formula; symmetry; case; theory; remark; result
amorphous oxide of In and Zn in the atomic ratio 5:1; -; "O atom (neighbours In at 2.05 Å (which has 5 O), In at 2.10 Å (6 O), In at 2.19 Å (6 O); H at 2.28 Å; 2.28 Å from the defect) at interstitial H (charge -1; as H on metal; nearest metals In at 1.9 Å, In at 2.0 Å, In at 2.2 Å, In at 3.2 Å and Zn at 3.3 Å)"; r²SCAN ΔSCF; "not checked against measurements; a learned potential made the glass; usually not the lowest form at this charge; without the cell's charged background, about 0.2 eV higher per unit of positive charge"; O 1s core-level binding energy shift relative to the O average in the defect-free film -0.63 eV
Si28B6P4O75 model of BPSG with three B and two P for every 14 Si; -; reaction P=O + NH3 → P(NH2)-OH of one molecule with one P=O bond, at one typical double bond, 1.45 Å long, between O bonded to 1 P in all and the attacked P, whose O ligands lie at 1.45, 1.57, 1.57 and 1.60 Å; PBE0-D3(BJ) on r²SCAN+rVV10 geometries; "barely checked against measurements; the glass is a bond-switching model; probably about 0.2 eV too low, to judge by coupled cluster on molecules"; transition-state energy relative to the gas-phase molecule and pristine glass 1.48 eV
Si(100)-(2×1), with one H on each dimer atom; -; S atom (bonded to 2 Si of the surface) of adsorbed atomic S, coverage 0.85 per nm²; PBEsol ΔSCF on r²SCAN+rVV10 geometries; "not checked against measurements; a bond of the surface opens"; S 2p3/2 XPS peak shift in binding energy, referenced to S with 2 bonded H neighbours in H2S vapour -3.60 eV
SiMe2(NMe2)2 adsorbed on bare rutile SnO2(110); -; coverage 0.78 per nm², intact; RPBE-D3//r²SCAN+rVV10; "not checked against measurements; depends on the slab's thickness; at best metastable, as a reacted form is lower in r2SCAN+rVV10"; E_ads (negative for stable adsorption) -1.59 eV
amorphous SiO2 with 4.1 OH per nm²; -; "band of the O-H stretch of hydrogen-bonded OH bonded to Si (the highest in wavenumber of 3 such; one mode per cell) at the reacting site after the step O-H* + SiMe3(NMe2) → O-SiMe2(NMe2)* + CH4, 1.5 nm² cell"; r²SCAN+rVV10; "one small patch, and a learned potential made the glass; noisy force constants; the product may have lower forms"; longitudinal interatomic force constant (Cartesian IFC) of the bond 39.8 eV/Å²
gas-phase ligand exchange between NbF5 and BCl3 to form NbClF4 and BCl2F; -; -; transition-state theory with Eckart tunneling on r²SCAN-D4//ωB97X-D3(BJ); "not checked against measurements; overstated, as the saddle lies below the reactants"; "log10 k at 100 °C (high-pressure limit, k in cm³ molecule⁻¹ s⁻¹) -14.5; log10 k at 200 °C (high-pressure limit, k in cm³ molecule⁻¹ s⁻¹) -14.5; log10 k at 300 °C (high-pressure limit, k in cm³ molecule⁻¹ s⁻¹) -14.4; log10 k at 400 °C (high-pressure limit, k in cm³ molecule⁻¹ s⁻¹) -14.4"
InGaZnO4 in the amorphous state; -; "Zn atom (bonded to 4 O; 2.86 Å from the defect) at an O vacancy holding one H (charge -1; as H on metal; the missing O was bonded to 3 In and 1 Zn; nearest metals In at 2.1 Å, Zn at 2.3 Å, In at 2.5 Å, In at 2.8 Å and Ga at 3.0 Å)"; LAK on r²SCAN geometries; "such values missed their lab check; a learned potential made the glass; it may ionize in a larger cell; metals trap two of the electrons, and in HSE06 such forms are almost never as stable as charge +1; includes a lasting rearrangement of the glass"; C_Q(⁶⁷Zn) 18.5 MHz
orthorhombic PtSi(111); Pnma; outer planes as cut: Pt/Pt/Si/Pt at depths of 0.0/0.3/1.1/1.4 Å, axes: 5.7 × 3.6 × 6.0 Å; r²SCAN+rVV10//rev-vdW-DF2; not checked against measurements; E_surf (at mid-range chemical potentials) 1.67 J/m^2